{"compound": "Sc impurity replacing Zr at the 180° DW on (010) in the polar o-phase (Pca2_1) of ZrO2", "system": "with the tetragonal pattern reversed and the polar layers in register, which is locally Pbca, charge -1, defect at (0, 0, 0) of the non-polar parent's cell, one defect per 54 Å² of wall, wall moving with oxygen crossing the cation plane", "method": "r2SCAN on r2SCAN+rVV10 geometries", "remark": "not checked against measurements; uncorrected for its images' field, which can attract the wall", "barrier for the wall to step through the defect (easier direction) [eV]": 0.731, "barrier for the wall to step through the defect (harder direction) [eV]": 0.735, "highest overall climb for the wall to pass the defect (easier direction) [eV]": 0.731, "highest overall climb for the wall to pass the defect (harder direction) [eV]": 0.735}